Calculated properties

Formula  Space group  Case  Method  Remark  Electron effective mass [m_e]  lab value
cubic CaGeO$_3$ perovskite  Pm$\bar{3}$m, cubic  -  PBEsol  -  0.20  -
In2H2SeS  P1  1 + 1 superlattice  LDA  -  0.24  -
tetragonal CeO$_4$Sn  P4/mmm, tetragonal  superlattice period 1 + 1  HSE06  -  0.31  -
orthorhombic S$_2$SeTeZn$_4$  P222$_1$, orthorhombic  superlattice period 2 + 2  SCAN+rVV10  -  0.14  -
delafossite AgAlO$_2$  R$\bar{3}$m, rhombohedral  -  PBEsol  -  0.50  -
tetragonal Br$_2$ClCsGe  P4mm, tetragonal  -  r2SCAN  -  0.12  -
monoclinic Ba$_2$MgS$_2$Se$_2$Sr  Pm, monoclinic  superlattice period 1 + 1  HSE06  -  0.43  -
Mg2Cd4S4TeSe  Cm  -  HSE06  -  0.19  -
SnS2  I-42d  -  r2SCAN  -  0.38  -
trigonal Ag$_2$FrKTe$_2$  P$\bar{3}$m1, trigonal  -  HSE06  -  0.13  -
tetragonal Ba$_2$BiH$_2$Mg$_2$Sb  P4mm, tetragonal  superlattice period 1 + 1  r2SCAN  -  0.34  -
tetragonal CdGeN$_2$  I$\bar{4}$2d, tetragonal  -  PBEsol+D3(BJ)  -  0.12  -
YLuNb2O8  P-1  2 + 2 superlattice  MGGAC  doubtful  1.68  -
tetragonal Ag$_2$Cd$_2$CsRbSe$_4$  P$\bar{4}$m2, tetragonal  superlattice period 2 + 2  r2SCAN  -  0.19  -
Mg2SeS  Pca21  2 + 2 superlattice  HSE06  -  0.23  -
fergusonite LuO$_4$Ta  C2/c, monoclinic  -  HSE06  -  1.43  -
monoclinic Al$_2$Ga$_2$SSe$_3$Te$_2$  Pm, monoclinic  superlattice period 2 + 2  PBEsol  -  0.38  -
rhombohedral As$_2$Au$_3$CsKRb  R$\bar{3}$m, rhombohedral  superlattice period 2 + 2  PBEsol  -  0.23  -
monoclinic CaCsMgRbSb$_2$  Pm, monoclinic  superlattice period 2 + 2  r2SCAN  -  0.20  -
monoclinic Ca$_6$S$_5$  C2/m, monoclinic  -  r2SCAN  doubtful  0.62  -
monoclinic Li$_2$S$_3$Si  Cc, monoclinic  -  PBEsol  -  0.48  -
orthorhombic AuCsSe  Cmcm, orthorhombic  -  mTASK  -  0.60  -
TiGeO4  I41/a  -  PBEsol  doubtful  2.85  -
rhombohedral Pt$_2$S$_3$Se$_3$Ti  R3, rhombohedral  superlattice period 1 + 1  rev-vdW-DF2  -  1.17  -
K2TaNbO6  R3m  1 + 1 superlattice  HSE06  -  0.60  -
triclinic Al$_2$AsGaInPSb$_2$  P1, triclinic  superlattice period 1 + 1  r2SCAN  doubtful  0.18  -
wurtzite GaN  P6$_3$mc, hexagonal  -  AK13  -  0.22  electron mass = 0.21 m_e (α, Γ conduction band minimum)
InCl  Fm-3m  -  TASK  -  0.34  -
zinc-blende GeC  F-43m  -  GFN1-xTB (tight binding)  -  0.36  -
orthorhombic CsCu$_2$RbSSe  Amm2, orthorhombic  superlattice period 1 + 1  r2SCAN  -  0.40  -
tetragonal Al$_2$CuLiS$_4$  I$\bar{4}$, tetragonal  -  PBEsol  -  0.43  -
orthorhombic GeS$_2$Sn  Pmc2$_1$, orthorhombic  superlattice period 1 + 1  r2SCAN+rVV10  -  0.35  -